DFT results

hcp indium metal (P63/mmc), unrelaxed symmetry: Cmcm
functional: HSE
remark: doubtful: it includes the strain energy of another functional's geometry
ΔE relative to I4/mmm: 5.16 meV per atom